Calculated properties

α-cristobalite SiO2(101) with 4.9 single silanols per nm², band of the bend of OH bonded to Hf and Si (one mode per cell) at the reacting site after the step Hf-O-H* + SiMe3(NMe2) → Hf-O-SiMe3* + HNMe2 (earlier: HfCl4 binds at O-H and loses Cl as HCl, then H2O replaces the grafted group's Cl with OH, releasing HCl (three times)), 1.6 nm² cell by rev-vdW-DF2 (remark: such values missed their lab check in r2SCAN+rVV10; another conformer than in r2SCAN+rVV10; the product may have lower forms) => harmonic normal-mode frequency 966 1/cm
wurtzite gallium mononitride (P63mc, #186), B substitutional on Ga next to a native N interstitial, charge +3, Cs symmetry, local vibrational mode: the highest of 13, shared by the defect's N and B by PBEsol at r2SCAN's lattice => mode frequency (harmonic) 1303 1/cm
zinc-blende Si0.5Ge0.5, P substitutional on Ge next to a vacant Si site, an ordered alloy, charge -1, C3v symmetry, local vibrational mode: the only one, 2-fold degenerate by PBEsol at r2SCAN's lattice (remark: the ground state's spin is unsure; another spin is lower in r2SCAN) => vibrational wavenumber in the harmonic approximation using a cell with 64 sites and a single k point 418 1/cm
otherwise Cl-terminated Ge(001)-2×1, band of the antisymmetric Si-H stretch of SiH3 bonded to Ge (2 modes per cell) at the reacting site after the step SiH4(g) → SiH3* + H* (at the two atoms of one dimer (bare Ge and bare Ge)), cell covering 2.6 square nanometres by DFT (PBEsol) (remark: the product may have lower forms) => intensity-weighted mean harmonic frequency 2186 1/cm
wurtzite AlN (P63mc), B on Al's site next to Sc on Al's site, charge 0, C1 symmetry, local vibrational mode: the highest of 2, mainly a stretch of N-B, in a phonon gap by r2SCAN meta-GGA (remark: its lab check passed, but had no case like this) => mode frequency (harmonic) 605 1/cm
bare ruthenium (0001) substrate, band of the symmetric Ru-O stretch of O bonded to two Ru (one mode per cell) at the reacting site after the step RuO4 → RuO3* + O*, cell covering 1.0 square nanometres by rev-vdW-DF2 (remark: such values missed their lab check in r2SCAN+rVV10; the product may have lower forms) => harmonic normal-mode frequency 606 1/cm
3C-carborundum, P substitutional on Si next to H at an interstitial site, 3C polytype, charge 0, C3v symmetry, local vibrational mode: the 2nd highest of 4 found about its light atoms by RPBE at r2SCAN's lattice (remark: the defect has a further local mode, which wasn't calculated) => mode frequency (harmonic) 1373 1/cm
α-quartz GeO2 (P3121), P on Ge's site next to Y on Ge's site, charge 0, C1 symmetry, local vibrational mode: the 3rd highest of 9, mainly a stretch of O-P by PBEsol at r2SCAN's lattice (remark: its lab check passed, but had no case like this; may lie within the host's longitudinal optical band) => mode frequency (harmonic) 1009 1/cm
hydroxylated m-HfO2(-111) (2.3 terminal OH and 2.3 μ-OH per nm²), band of the bend of CH bonded to two C and Ru (the 6th highest in wavenumber of 6 such; 5 modes per cell) at the reacting site after the step O-H* + RuCp2 → O-Ru(C5H5)* + CpH, cell covering 1.3 square nanometres by rev-vdW-DF2 (remark: such values missed their lab check in r2SCAN+rVV10; the product may have lower forms) => intensity-weighted mean harmonic frequency 828 1/cm
bare iridium (111) substrate, band of the Mo-O stretch of O bonded to Ir and Mo (one mode per cell) at the reacting site after the step MoO2Cl* → MoO2* + Cl* (earlier: MoO2Cl2 dissociates at its bond to Cl), cell covering 1.0 square nanometres by r2SCAN+rVV10 (remark: such values missed their lab check in r2SCAN+rVV10; the product may have lower forms) => harmonic normal-mode frequency 768 1/cm
bare (0001) surface of α-Al2O3, band of the antisymmetric deformation of CH3 bonded to Si (mixed with the umbrella of CH3 bonded to N; antisymmetric deformation of CH3 bonded to N; 5 modes per cell) at the reacting site after the step SiMe2(NMe2)2 → SiMe2(NMe2)* + NMe2*, cell covering 1.4 square nanometres by DFT (PBEsol) (remark: such values missed their lab check in r2SCAN+rVV10; other bonds also changed, which the equation doesn't show; the product may have lower forms) => intensity-weighted mean harmonic frequency 1383 1/cm
β-phase Si3N4 (10-10) surface with areal densities of 4.5 NH2/nm² and 4.5 NH/nm², band of the wag of NH2 bonded to Si (one mode per cell) at the reacting site after the step N-H* + SiMe3(NMe2) → N-SiMe3* + HNMe2, cell covering 1.3 square nanometres by HSE06-D3(BJ) (remark: such values missed their lab check in r2SCAN+rVV10; the product may have lower forms; less sure, as it couples to atoms that were held) => harmonic normal-mode frequency 728 1/cm
(110) surface of GaAs with one OH group bonded to each outermost gallium and one hydrogen atom to each outermost arsenic, band of the Ga-O stretch of OH bonded to Ga (4 modes per cell) at the reacting site before the step O-H* + SiMe3(NMe2) → O-SiMe3* + HNMe2, cell covering 1.4 square nanometres by r2SCAN+rVV10 => intensity-weighted mean harmonic frequency 629 1/cm, vibrational wavenumber in the harmonic approximation with hydrogen exchanged for deuterium 638 1/cm
H-passivated Si(110) surface with one H bonded to each top-layer Si, band of the rock of CH3 bonded to Si (the 3rd highest in wavenumber of 3 such; one mode per cell) at the reacting site after the step Si-H* + SiMe3(NMe2) → Si-SiMe3* + HNMe2, cell covering 1.3 square nanometres by DFT (PBEsol) (remark: the product may have lower forms) => harmonic normal-mode frequency 650 1/cm
amorphous InGaZnO4 with 6.9 OH/nm², band of the Al-Cl stretch of Cl bonded to Al (one mode per cell) at the reacting site before the step O-H* + O-AlCl2* → (O)2AlCl* + HCl (earlier: AlCl3 monomer binds at O-H and loses Cl as HCl), cell covering 1.2 square nanometres by rev-vdW-DF2 (remark: such values missed their lab check in r2SCAN+rVV10; one small patch, and a learned potential made the glass; other bonds also changed, which the equation doesn't show) => harmonic normal-mode frequency 519 1/cm
magnesium monoxide (Fm-3m, #225), B substitutional on Mg, charge 0, C3v symmetry, local vibrational mode: the 2nd highest of 2, 2-fold degenerate by PBEsol at r2SCAN's lattice (remark: its lab check passed, but had no case like this) => mode frequency (harmonic) 787 1/cm
hexagonal lanthanum(III) oxide (P-3m1, #164), Al substitutional on La next to an Al substitutional on La, charge 0, Ci but nearly C2h symmetry, local vibrational mode: the highest of 7 by r2SCAN meta-GGA (remark: its lab check passed, but had no case like this) => mode frequency (harmonic) 730 1/cm
B4 zinc monoxide, Li substitutional on Zn next to Li at an interstitial site, charge 0, Cs symmetry, local vibrational mode: the 5th highest of 8, shared by the defect's Li and Li, in a phonon gap by r2SCAN meta-GGA (remark: its lab check passed, but had no case like this; the structure may be metastable in r2SCAN) => mode frequency (harmonic) 352 1/cm, harmonic wavenumber with ⁶Li in place of ⁷Li at both of the defect's Li 362 1/cm
bare aluminum (111) substrate, band of the skeletal bend at C bonded to Mo and O (mixed with the skeletal bend at Mo bonded to three Al and five C; the 3rd highest in wavenumber of 4 such; 2 modes per cell) at the reacting site after the step Mo(CO)6 → Mo(CO)5* + CO*, cell covering 1.1 square nanometres by DFT (PBEsol) (remark: such values missed their lab check in r2SCAN+rVV10; the product may have lower forms) => intensity-weighted mean harmonic frequency 371 1/cm
bare tantalum (110) substrate, band of the symmetric Ta-C stretch of CH bonded to two C and two Ta (the lower in wavenumber of 2 such; 2 modes per cell) at the reacting site after the step RuCp2 → Ru(C5H5)* + C5H5*, cell covering 1.2 square nanometres by DFT (PBEsol) (remark: such values missed their lab check in r2SCAN+rVV10; the product may have lower forms) => intensity-weighted mean harmonic frequency 334 1/cm
C (Fd-3m), Mg on C's site next to interstitial C, charge -2, C1 but nearly Cs symmetry, further mode above the host's phonon bands: the 2nd highest of 5 calculated, largest on a C with 3 C as neighbours by r2SCAN meta-GGA (remark: the defect has a further local mode, which wasn't calculated) => mode frequency (harmonic) 1909 1/cm
bare molybdenum (110) substrate, band of the antisymmetric C-H stretch of CH3 bonded to three Mo (one mode per cell) at the reacting site after the step OMe* → O* + CH3* (earlier: OMe is adsorbed alone), cell covering 1.1 square nanometres by DFT (PBEsol) (remark: such values missed their lab check in r2SCAN+rVV10; the product may have lower forms) => harmonic normal-mode frequency 2583 1/cm
bare copper (100) substrate, band of the antisymmetric C-H stretch of CH3 bonded to N (2 modes per cell) at the reacting site after the step SiMe3(NMe2) → SiMe3* + NMe2*, cell covering 1.0 square nanometres by r2SCAN+rVV10 (remark: such values missed their lab check in r2SCAN+rVV10; the product may have lower forms) => intensity-weighted mean harmonic frequency 2990 1/cm, anharmonic wavenumber estimated from a Morse potential 2837 1/cm, vibrational wavenumber in the harmonic approximation with hydrogen exchanged for deuterium 2215 1/cm